Q: What does LC-ωPBE-D3(BJ)/SMD//B3LYP-D4 give for aqueous-phase scission of the germanium–oxygen bond in GeCl<sub>2</sub>(OH)-OGeH<sub>3</sub> (a molecular model for GeO<sub>2</sub>) by the HF<sub>2</sub>⁻ ion (3 extra explicit H2O, [etchant] = 1 M, associative pathway) (remark: this method missed its lab check)?
A: The Gibbs energy of the product complex relative to the separated reactants (25 °C) is 4.5 kJ/mol.

Task: estimate the DLPNO-CCSD(T)/CBS//B3LYP-D4 plus ωB97M-V/SMD solvation result for hydrolytic cleavage of the silicon–oxygen bond of the SiO<sub>2</sub> model compound SiF<sub>3</sub>-OSiH<sub>3</sub> facilitated by aqueous H<sub>3</sub>PO<sub>4</sub> (3 extra explicit H2O, [etchant] = 1 M, associative pathway) (remark: this method missed its lab check).
Answer: Gibbs energy of the product complex relative to the separated reactants (25 °C) 46.2 kJ/mol

Q: What does ωB97M-V/C-PCM//B3LYP-D4 give for Ga-As bond breaking by HF(aq) in GaAs modeled as a Ga(OH)<sub>2</sub>(H<sub>2</sub>O)-AsH<sub>2</sub> cluster (3 additional explicit water molecules, 1 M etchant, pathway in which the metal first binds the incoming group) (remark: this method missed its lab check; includes the metal's uptake of water; the metal may hold too few waters)?
A: The Gibbs energy of the product complex relative to the separated reactants (25 °C) is -10.6 kJ/mol.

Task: estimate the r2SCAN-D4/SMD//B3LYP-D4 result for the Si–O bond-breaking step in the wet etching of SiO<sub>2</sub> (modeled by the SiF<sub>3</sub>-OSiH<sub>3</sub> cluster) by aqueous HF with acetic acid (1 M pre-complexed etchant, +3 explicit H2O, associative route) (remark: this method missed its lab check).
Answer: Gibbs energy of the product complex relative to the separated reactants (25 °C) -0.7 kJ/mol

Task: estimate the r2SCAN-D4/SMD//B3LYP-D4 result for the aqueous cleavage of the Si-N bond of Si(NHSiH3)(OSiH3)(OH)-NHSiH3 (a cluster model of silicon oxynitride) by HF with H3O⁺ (3 further explicit waters, etchant at 1 mol/L, its parts already together, associative path) (remark: this method missed its lab check).
Answer: Gibbs energy of the product complex relative to the separated reactants (25 °C) -69.0 kJ/mol

Task: estimate the PBE0-D3(BJ)/SMD//B3LYP-D4 result for the aqueous cleavage of the Si-O bond of Si(OSiH3)(OH)2-OSiH3 (a cluster model of SiO2) by water (helped by NH4⁺) (3 extra explicit H2O, [etchant] = 1 M, associative pathway) (remark: this method missed its lab check).
Answer: Gibbs energy of the product complex relative to the separated reactants (25 °C) 28.2 kJ/mol

Task: estimate the ωB97M-V/C-PCM//B3LYP-D4 result for the aqueous cleavage of the Si-O bond of Si(OH)3-OH by H3PO4 (3 further explicit waters, etchant at 1 mol/L, associative path) (remark: this method missed its lab check).
Answer: Gibbs energy of the product complex relative to the separated reactants (25 °C) 6.0 kJ/mol

Task: estimate the PBE0-D3(BJ)/SMD//B3LYP-D4 result for the attack of aqueous OH⁻ on the SiGe cluster model SiH<sub>2</sub>(OH)-Si(SiH<sub>3</sub>)<sub>2</sub>GeH<sub>3</sub> with cleavage of the Si–Si bond (3 extra explicit H2O, [etchant] = 1 M, associative pathway) (remark: this method missed its lab check).
Answer: Gibbs energy of the product complex relative to the separated reactants (25 °C) -71.6 kJ/mol

Q: What does LC-ωPBE-D3(BJ)/SMD//B3LYP-D4 give for the aqueous cleavage of the Si-O bond of Si(OH)3-OSi(OH)3 (a cluster model of SiO2) by acid hydrolysis with H3O⁺ (4 further explicit waters, etchant at 1 mol/L, associative path) (remark: this method missed its lab check; probably too high, as the hydronium must stay beside the bond)?
A: The Gibbs energy of the product complex relative to the separated reactants (25 °C) is 36.7 kJ/mol.

Task: estimate the r2SCAN-D4/SMD//B3LYP-D4 result for the aqueous cleavage of the Si-O bond of Si(OH)2F-OSiH3 (a cluster model of SiO2) by water (helped by NH4⁺) (3 extra explicit H2O, [etchant] = 1 M, associative pathway) (remark: this method missed its lab check).
Answer: Gibbs energy of the product complex relative to the separated reactants (25 °C) 25.1 kJ/mol

Task: estimate the ωB97M-V/C-PCM//B3LYP-D4 result for the cleavage of the Si–F bond in SiF<sub>3</sub>-F by aqueous H<sub>3</sub>PO<sub>4</sub> (3 extra explicit H2O, [etchant] = 1 M, associative pathway) (remark: this method missed its lab check).
Answer: Gibbs energy of the product complex relative to the separated reactants (25 °C) 25.7 kJ/mol

Q: What does ωB97M-V/C-PCM//B3LYP-D4 give for Si–N bond rupture upon HF attack on the silicon nitride model compound Si(NH<sub>2</sub>)<sub>3</sub>-NHSiH<sub>3</sub> in aqueous media (3 extra explicit H2O, [etchant] = 1 M, associative pathway) (remark: this method missed its lab check)?
A: The Gibbs energy of the product complex relative to the separated reactants (25 °C) is -73.0 kJ/mol.

Task: estimate the PBE0-D3(BJ)/SMD//B3LYP-D4 result for the aqueous cleavage of the Si-Si bond of SiH2-SiH2 in the ring SiH2(SiH2)4 (a cluster model of amorphous silicon) by F⁻ (3 extra explicit H2O, [etchant] = 1 M, associative pathway) (remark: this method missed its lab check).
Answer: Gibbs energy of the product complex relative to the separated reactants (25 °C) -13.2 kJ/mol

Task: estimate the r2SCAN-D4/SMD//B3LYP-D4 result for the aqueous reaction of the HF<sub>2</sub>⁻ ion with Sn(OH)<sub>3</sub>-NHSn(OH)<sub>3</sub> (a model cluster for the oxidised surface of tin nitride) that breaks the Sn–N bond (3 additional explicit water molecules, 1 M etchant, pathway in which the metal first binds the incoming group) (remark: this method missed its lab check; includes the metal's uptake of water; the metal may hold too few waters; forms with a further bridge, which can be much lower, were left out).
Answer: Gibbs energy of the product complex relative to the separated reactants (25 °C) -148.6 kJ/mol

Q: What does LC-ωPBE-D3(BJ)/SMD//B3LYP-D4 give for the aqueous cleavage of the Ge-Ge bond of GeF3-GeH3 (a cluster model of germanium) by F⁻ (3 further explicit waters, etchant at 1 mol/L, associative path) (remark: this method missed its lab check)?
A: The Gibbs energy of the product complex relative to the separated reactants (25 °C) is -8.1 kJ/mol.

Task: estimate the PBE0-D3(BJ)/SMD//B3LYP-D4 result for the Si–O bond-breaking reaction with two HF in aqueous etching of SiO<sub>2</sub>, modeled by the Si(OSiH<sub>3</sub>)<sub>3</sub>-OH cluster (1 M pre-complexed etchant, +3 explicit H2O, associative route) (remark: this method missed its lab check).
Answer: Gibbs energy of the product complex relative to the separated reactants (25 °C) 17.2 kJ/mol